Computed values

compound, space group, case, functional, remark, result
the aqueous cleavage of the Si-N bond of Si(NH2)(OH)2-NHSiH3 (a cluster model of silicon nitride) by F⁻ with NH4⁺, -, "3 further explicit waters, etchant at 1 mol/L, its parts already together, associative path", ωB97M-V/SMD//B3LYP-D4, "this method missed its lab check; the change with temperature is unreliable; probably overstates the barrier, as another protonated group would leave first; ωB97M-V's Si-N barriers are far below those from measured etch rates", "Gibbs energy barrier at 80 °C (largest rise from the reactants or any minimum reached first, even off the path) 62.1 kJ/mol; log10 of the Eyring rate per bond in s⁻¹ (80 °C, 1 mol/L of preassociated etchant) 3.7"
"a 2-atom W cluster on bare Ge(100), with buckled dimers (p(2×2))", -, "lowest form found, including any reaction with the surface", rev-vdW-DF2, "the same calculation in r2SCAN+rVV10 missed its lab check; may include a change of the surface itself; an atom lies within the surface; the lowest form lies wholly beneath the top layer; it reacts with the surface, and a lower structure may well be missing", binding energy per atom against isolated adatoms (positive if bound) -0.08 eV; energy per atom relative to the bulk metal 1.79 eV
W, No. 229, "atomic Cl adsorbate on the (110)-oriented surface, unreconstructed, with the step along [1-11], on the vicinal (5 4 -1) surface with terraces 11.6 Å wide, one Cl per 8.2 Å of step, with Cl at the step, bonded to 2 W of the terrace and 1 W of the step's edge", DFT-PBEsol, not checked against measurements; on a coarse k-mesh; may be a saddle, energy above its best site at the step 0.61 eV
"hydrogenated amorphous silicon, with 10% H (modelled as H12Si108)", -, "reaction Si-H + HCl → Si-Cl + H2 of one molecule with one Si-H bond, at one 1.49 Å bond picked as typical, with the attacked Si bonded to 2 H and 2 Si, and the leaving H to 1 Si, at the transition state", r2SCAN+rVV10, a learned potential made the glass, Bader charge of the attacked Si 0.64 e; Bader charge of the leaving H -0.26 e; Bader charge of the molecule's Cl -0.67 e; Bader charge of the transferred H 0.18 e
"Pt(111), with a quarter layer of O in fcc hollows (2×2)", -, "surface Pt atom (bonded to 9 Pt, and to O of the adsorbate; 1.1 Å below the adsorbate-free surface's top heavy atom) beside reacted acetic acid (split into C2H3O (on O and Pt) and OH (on Pt)), coverage 0.94 per nm²", PBEsol ΔSCF on r2SCAN+rVV10 geometries, other products may be lower, "core-level Pt 4f7/2 binding energy (from the Fermi level, calibrated to one measured line) 71.50 eV; core-level Pt 4f7/2 binding-energy shift (relative to the substrate's own line) 0.44 eV"
Al(N(CH3)2)3 adsorbed on Al-terminated θ-CuAl2(001) precovered with 2.2 dmap per nm², -, "1.83 nm² cell, dmap: 1-dimethylamino-2-propoxide", optB88-vdW//rev-vdW-DF2, "the same calculation in rev-vdW-DF2 missed its lab check on clean surfaces; the layer rearranges into a higher form than its reference, and a lower one may exist", adsorption energy (negative if bound) -1.35 eV; change in adsorption energy from the clean surface (positive if weaker) 1.44 eV
"amorphous mixed oxide of indium, gallium and zinc in the atomic proportions 2:3:1", -, "O atom (bonded to 1 In, 1 Ga and 1 Zn; 3.98 Å from the defect) at an O vacancy (charge +2; the missing O was bonded to 1 In and 2 Ga; nearest metals Ga at 2.4 Å, In at 2.5 Å, Ga at 3.4 Å, In at 3.4 Å and Ga at 3.4 Å)", HSE06 on r2SCAN geometries, such values missed their lab check; a learned potential made the glass; includes a lasting rearrangement of the glass, quadrupole coupling C_Q of ¹⁷O 5.86 MHz
V_O–H pair near the orthorhombic Hf0.5Zr0.5O2(100)/amorphous SiO2 heterointerface, -, 1.9 Å into the amorphous SiO2 from interface 1, DFT-HSE06, one site in one model; the defect moves or rebonds away from this site; a nearby site is lower; a lower state of another sort isn't counted; the passivant doesn't stay bonded at the defect; not checked against measurements, binding energy (positive if bound) relative to a free H atom (Fermi level at the VBM of orthorhombic Hf0.5Zr0.5O2) 4.84 eV
In on Al's site near the interface of amorphous Al2O3 on amorphous InGaZn4O7, -, "0.3 Å into the amorphous Al2O3 from interface 2, at a site bonded to 4 O, Fermi level at the VBM of amorphous InGaZn4O7, against tetragonal In and fcc Al", HISS, one site in one model; a hybrid's energy for a metal is a doubtful reference; not checked against measurements, formation energy (charge 0) 4.75 eV
reaction Mo(NH3)Cp2* → MoCp2* + NH3* on Mo/N-terminated β-Mo2N(001), -, -, harmonic transition-state theory on RPBE//rev-vdW-DF2, "an adsorbate's ring lies on the surface, and has nearly left its metal; the program warned about an electronic state; the barrier may be far too high, as the path may not begin at the reactant's lowest pose", "log10 of the backward rate constant in s⁻¹ (300 °C, per site at unit coverages) -0.2"
amorphous InZnO_x (In/Zn = 1/1), -, "O atom (bonded to 4 In; 2.95 Å from the defect) at an O vacancy holding two H (charge 0; as two H on metals; the missing O was bonded to 2 In and 2 Zn; nearest metals Zn at 2.0 Å, In at 2.1 Å, Zn at 2.5 Å, In at 2.7 Å and In at 3.4 Å)", LAK on r2SCAN geometries, such values missed their lab check; a learned potential made the glass; the structure isn't a minimum in HSE06, quadrupole coupling C_Q of ¹⁷O -1.75 MHz
α-cristobalite SiO2(101) with a single-silanol density of 4.9 nm⁻², -, "band of the bend of CH bonded to two C and Ir (mixed with the rock of CH2 bonded to two C; the 7th highest in wavenumber of 8 such; one mode per cell) at the reacting site after the step O-H* + Ir(EtCp)(cod) → O-Ir(cod)* + EtCpH (cod = 1,5-cyclooctadiene), 1.6 nm² cell", r2SCAN+rVV10, the product may have lower forms, share of the named motion in the band 29 %
amorphous GaZnO_x (Ga/Zn = 1/5), -, "O atom (bonded to 4 Zn; 3.49 Å from the defect) at an O vacancy (charge +2; the missing O was bonded to 4 Zn; nearest metals Zn at 2.1 Å, Zn at 2.6 Å, Zn at 2.7 Å, Zn at 2.8 Å and Zn at 3.4 Å)", HSE06 on r2SCAN geometries, "such values missed their lab check; a learned potential made the glass; the sign means little, as η is near 1", quadrupole coupling C_Q of ¹⁷O 1.28 MHz
diffusion of the pair of substitutional Nb and a vacancy on Al sites along the Σ5 (310)[001] symmetric tilt grain boundary in CsCl-type IrAl, -, -, DFT-PBEsol, not checked against measurements, "migration barrier (along [001]) 2.80 eV; migration barrier (along [1-30]) 5.22 eV; migration barrier in the easiest direction minus the bulk's -1.01 eV; migration barrier in the easiest direction minus the bulk's, plus the segregation energy -2.48 eV"
2H-MoS2 (P63/mmc) with Ge on 2.08% of the S sites (7.7×10²⁰ cm⁻³), -, "bulk layered crystal, periodic array of neutral dopants, at the undoped r2SCAN+rVV10 lattice, no spin-orbit coupling", TASK on r2SCAN+rVV10 geometries, not checked against measurements; one dopant per cell can't show mixed charge states, number of free carriers per dopant in the host's bands 0.00
CrF3(s), R-3c, etch reaction CrF3(s) + 2 Hhfac(g) → CrF(hfac)2(g) + 2 HF(g), ωB97M-V//r2SCAN+rVV10, only r2SCAN+rVV10 has a lab check's verdict, overall reaction energy per atom removed 2.11 eV
gas-phase reaction W(CH3O)Cl4 + CH3OH → W(CH3O)2Cl3 + HCl, -, -, PBE0-D3(BJ)//ωB97X-D3(BJ), the same calculation in ωB97M-V missed its lab check on transition metals' reaction enthalpies; strong spin-orbit coupling is left out, reaction enthalpy at 298 K -21.4 kJ/mol
the reaction Al(acac)Cl2* → AlCl2* + acac* on Al/Cu-terminated η2-CuAl(001) (axes b < c < a), -, acac: acetylacetonate, r2SCAN+rVV10//rev-vdW-DF2, this method puts whole depositions too far uphill, reaction energy (each species adsorbed separately) 0.96 eV
Hf(CH3O)(CH3) adsorbed on Si-terminated HfSi(210) (axes b < c < a), -, -, rev-vdW-DF2, -, shortest bond from adsorbate Hf to surface Si 2.52 Å; shortest bond from adsorbate Hf to surface Hf 3.02 Å; shortest bond from adsorbate C to surface Hf 2.57 Å; shortest bond from adsorbate O to surface Hf 2.22 Å; Hf-C bond length within the adsorbate 2.27 Å; Hf-O bond length within the adsorbate 2.08 Å
non-crystalline Ga2O3, -, "Ga atom (bonded to 4 O; to 5 O without the defect; 2.95 Å from the defect) at interstitial H (charge +1; as a hydroxyl; nearest metals Ga at 2.4 Å, Ga at 2.5 Å, Ga at 2.5 Å, Ga at 2.6 Å and Ga at 3.0 Å)", DFT-r2SCAN, "not checked against measurements; a learned potential made the glass; without the cell's charged background, about 0.2 eV higher per unit of positive charge; with the core hole its sign may differ", initial-state Ga 1s binding-energy shift (relative to its element's mean in the defect-free film) 0.12 eV; initial-state Ga 1s binding-energy shift (relative to the same atom without the defect) 0.23 eV
YAG (Y3Al5O12), Ia-3d, "Ti on Al's site, on the 16a site with 6 O neighbours at a mean 1.92 Å, in the growth that favours it most, with chemical potentials relative to the elements of -0.98 eV for Ti and -1.43 eV for Al", r2SCAN with HSE06 band edges, the defect may not keep this charge in a larger cell; not checked against measurements, formation energy with Fermi level at valence band top (charge -3) 19.66 eV
polar orthorhombic (Pca21) HfO2 with Mg on 6.25% of the cation sites and Mo on 6.25% of the cation sites, -, "stress-free, one quasi-random Hf28Mg2Mo2O64 cell", DFT-PBEsol, not checked against measurements, mean optical permittivity 5.38
alpha-Al2O3, -, "W interstitial (W(i)), net spin 1 μB at charge -1 and 0 μB at charge -2", HISS, "one charge is never the lowest (negative U); such barriers missed their lab check, and real ones can be far lower", classical capture barrier from the configuration-coordinate curves (electron capture at charge -1) 0.11 eV; Marcus capture barrier (electron capture at charge -1) 0.10 eV
cubic diamond (C), -, "substitutional Pt atom (Pt(C)), in its lowest form at each charge", DFT-r2SCAN, -, "isotropic principal value of the elastic dipole (positive if it expands the crystal) (charge -1, Fermi level at the valence band top) 43.7 eV"
subsurface interstitial N under the Si/Ti-terminated TiSi(210) surface, -, "axes b < c < a, 1.0 N atoms/nm², most stable site 2.15 to 4.3 Å deep", rev-vdW-DF2, this method missed its lab check on pure metals, "absorption energy (N taken from gaseous NH3 minus 3/2 H2, negative if exothermic) 0.73 eV; energy relative to N on the surface 1.12 eV"
"amorphous mixed oxide of indium, gallium and zinc in the atomic proportions 1:1:2", -, "Zn atom (bonded to 4 O; 3.47 Å from the defect) at interstitial H (charge +1; as a hydroxyl; nearest metals Ga at 2.5 Å, In at 2.6 Å, In at 2.7 Å, Ga at 2.9 Å and Zn at 3.0 Å)", DFT-r2SCAN, such values missed their lab check; a learned potential made the glass, quadrupole coupling C_Q of ⁶⁷Zn -18.8 MHz; field-gradient asymmetry η 0.54
amorphous In-Zn oxide (In:Zn = 5:1), -, "O atom (neighbours In at 2.11 Å (which has 5 O), In at 2.12 Å (5 O), In at 2.23 Å (6 O), In at 2.27 Å (6 O); 3.8 Å from the defect) at an O vacancy (charge +2; the missing O was bonded to 3 In; nearest metals In at 1.9 Å, In at 2.1 Å, In at 3.0 Å, In at 3.6 Å and In at 3.7 Å)", r2SCAN with a full core hole, such values missed their lab check; a learned potential made the glass; includes a lasting rearrangement of the glass, shift of the onset of the O K-edge absorption (relative to the same atom without the defect) -0.27 eV; shift of the centroid of the O K-edge absorption (relative to the same atom without the defect) 0.56 eV
amorphous GaZnO_x (Ga/Zn = 2/1), -, "O atom (bonded to 2 Ga; 2.91 Å from the defect) at an O vacancy with two H 3.4 and 5.8 Å away (charge +2; as one H on metal and a hydroxyl; the missing O was bonded to 2 Ga and 1 Zn; the metals nearest to the vacant site are Ga at 1.7 Å, Ga at 2.0 Å, Zn at 2.2 Å, Ga at 3.3 Å and Zn at 3.4 Å)", LAK on r2SCAN geometries, such values missed their lab check; a learned potential made the glass; includes a lasting rearrangement of the glass, quadrupole coupling C_Q of ¹⁷O -4.97 MHz
gaseous Mo(CH3N(CH3)NH)I3, -, -, ωB97X-D3(BJ), -, dipole moment 6.97 D
Zr solute atom at the Σ3 (111) symmetric tilt grain boundary about [1-10] in fcc Rh, -, one solute atom per 0.75 nm², DFT-PBEsol, only its sign in r2SCAN was checked against measurements, Rice-Wang change in the work of separation per solute atom (negative if embrittling) (solute at its most stable site on either fracture surface) -0.30 eV
monoclinic ZrO2, No. 14, "Ti-N pair (Ti(Zr)–N(O)), charge +2, spin 1/2, on the O site with 3 Zr at a mean 2.09 Å, about C1 symmetry, nucleus: Zr with 7 O at 2.02 to 2.29 Å, 3.07 Å from the atom with the most spin", PBEsol on HSE06 geometries, hardly checked against measurements for such a metal; the isotropic part lacks core polarization, axial ⁹¹Zr hyperfine coupling b (A∥ = a + 2b) -3.75 MHz
"initially bare Si(111), with adatoms and rest atoms (2×2), after adsorbing 15.6 Br per nm²", -, 1.53 nm² cell, rev-vdW-DF2//r2SCAN+rVV10, "a rebuilt layer, which a real surface needn't reach; r2SCAN+rVV10 missed its lab check on level shifts", shift of the vacuum level from the unmodified surface (against the potential deep in the slab) 0.92 eV